DFT-PBEsol predicts that Ag9Cu [P4/m] has a frequency of the lowest Γ-point optical mode (negative values denote imaginary frequencies) of 80.33 1/cm.
DFT-PBEsol predicts that Sc4SbTe3 [I4/mmm] has a frequency of the lowest Γ-point optical mode (negative values denote imaginary frequencies) of 15.86 1/cm.
DFT-PBEsol predicts that Zr2In [P63/mmc] has a frequency of the lowest Γ-point optical mode (negative values denote imaginary frequencies) of 63.23 1/cm.
DFT-PBEsol predicts that Ca4O3F2 [C2/m, monoclinic] has a frequency of the lowest Γ-point optical mode (negative values denote imaginary frequencies) of 129.3 1/cm.
PET-OMat-S (machine-learned potential) predicts that HfTi4N5 [Immm] has a frequency of the lowest Γ-point optical mode (negative values denote imaginary frequencies) of 129.6 1/cm.
DFT-PBEsol predicts that Mg2Rh3Ge2 [R-3m] has a frequency of the lowest Γ-point optical mode (negative values denote imaginary frequencies) of 103.0 1/cm.
rVV10 predicts that Ga2TeS [P63mc] has a frequency of the lowest Γ-point optical mode (negative values denote imaginary frequencies) of 17.14 1/cm.
DFT-PBEsol predicts that RuCo5Al6 [Cmmm, orthorhombic] has a frequency of the lowest Γ-point optical mode (negative values denote imaginary frequencies) of 155.5 1/cm.
SevenNet-l3i5+D3(BJ) (machine-learned potential) gives Cu2SnCl6 [R3, rhombohedral] a frequency of the lowest Γ-point optical mode (negative values denote imaginary frequencies) of 59.13 1/cm.
DFT-PBEsol gives LaMn2SiN [Cmcm, orthorhombic] (remark: not the ground state) a frequency of the lowest Γ-point optical mode (negative values denote imaginary frequencies) of 128.8 1/cm.
PET-OMat-S (machine-learned potential) predicts that Hf3Ti2C2N3 [Imm2] has a frequency of the lowest Γ-point optical mode (negative values denote imaginary frequencies) of 95.69 1/cm.
DFT-PBEsol gives Cd2HgO3 [Imm2] a frequency of the lowest Γ-point optical mode (negative values denote imaginary frequencies) of 29.72 1/cm.